We ran r2SCAN+rVV10 on a shorted capacitor of tetragonal (P4mm) KNbO3 (001) between Ni-ended NiAl(001) electrodes (16 cation planes thick, ending in NbO2 below and KO above, CsCl-type NiAl strained to fit the film, abrupt single-domain model, polarized toward the top interface, reached by spontaneous reversal from the opposite polarity, at the interface that the polarization points away from) (remark: not checked against measurements) and found that its N_contacts/A for Nb(film)–Al(electrode) is 6.3 per nm², its minimum d(Nb–Al) across the interface (film Nb, electrode Al) is 3.35 Å and its average Nb(film)–Al(electrode) contact distance is 3.35 Å.
We ran r²SCAN on AlRu [Pm3̄m] ([210] tensile deformation with full transverse and shear relaxation) (remark: past the first instability in r2SCAN) and found that its lateral strain in the [001] direction at 22.5% elongation is -7.7 %.
When amorphous Ni54Al36N10 (melt-quenched, begun with parallel moments) is calculated with r2SCAN on PBEsol geometries (remark: this functional tends to overestimate metals' moments; a learned potential made the glass), the Fermi-level density of states is 0.51 states/(eV atom).
When the CH₃OH* → CH₂OH* + H* step on Mo(110) with a PhCH3 precoverage of 1.1 nm⁻² (slab cell with a surface area of 1.75 nm²) is calculated with RPBE//rev-vdW-DF2 (remark: the clean surface's cell may differ in width), the transition-state energy relative to that on the clean surface, both referenced to the gas phase is 0.17 eV.
When the reaction Co(tmeda)Cl2* → Co(CH3N(CH3)CH2CHN(CH3)CH3)Cl2* + H* on Si-terminated CoSi2(111) precovered with 6.1 I per nm² (1.49 nm² cell, tmeda: tetramethylethylenediamine) is calculated with r2SCAN+rVV10//rev-vdW-DF2 (remark: the same calculation in rev-vdW-DF2 missed its lab check on clean surfaces' barriers; the barrier may be too high, as the path starts above the reactants' lowest state; the layer rearranges into a higher form than its reference, and a lower one may exist; the search may have missed a lower arrangement of the layer), the E_TS relative to the gas-phase reactant is 2.15 eV.
When the cleavage of the Si–N bond by HF in water for the Si(NH₂)₃-NHBH₂ cluster model of SiBN (associative pathway, 3 additional explicit waters, etchant concentration 1 mol/L) is calculated with ωB97M-V/SMD//B3LYP-D4 (remark: this method missed its lab check; probably overstates the barrier, as another protonated group would leave first; ωB97M-V's Si-N barriers are far below those from measured etch rates), the gas-phase electronic energy component of the Gibbs free energy of activation at 25 °C is 105.2 kJ/mol, the continuum solvation contribution to the Gibbs energy of activation at 25 °C is 1.2 kJ/mol, the zero-point correction to the Gibbs free energy barrier at 25 °C is -13.3 kJ/mol, the thermal enthalpy part of the Gibbs energy barrier at 25 °C is -0.5 kJ/mol and the entropic contribution (−TΔS‡) to the Gibbs free energy of activation at 25 °C is 0.8 kJ/mol.
When the aqueous cleavage of the Si-O bond of Si(OH)2F-OSi(OH)3 (a cluster model of SiO2) by HF (1 further explicit water, etchant at 1 mol/L, associative path) is calculated with PBE0-D3(BJ)/SMD//B3LYP-D4 (remark: this method missed its lab check; in ωB97M-V/SMD it lies below a neighboring minimum, so is no barrier from that side), the Gibbs free energy of the second transition state (H transfer) relative to the separated reactants at 25 °C is 26.7 kJ/mol.
When a C–vacancy defect pair (C_N–V_Al) in w-AlN (spin state with total moment 0 μB for defect charge +2 and 1 μB for defect charge +1) is calculated with r²SCAN (remark: it has rearranged away from the named sites; the same atoms are lower as another defect; one charge is never the lowest (negative U); an unsure charge correction; such values missed their lab check), the ΔE_rel at q = +2, initial geometry q = +1 is 1.08 eV, the dimensionless Huang–Rhys coupling constant S for the defect relaxing in charge state +2 from its charge +1 geometry is 14, the effective vibrational energy ħΩ of the charge +2 state along the +2/+1 configuration coordinate is 70 meV, the ΔE_rel at q = +1, initial geometry q = +2 is 1.11 eV, the dimensionless Huang–Rhys coupling constant S for the defect relaxing in charge state +1 from its charge +2 geometry is 16 and the effective vibrational energy ħΩ of the charge +1 state along the +2/+1 configuration coordinate is 66 meV.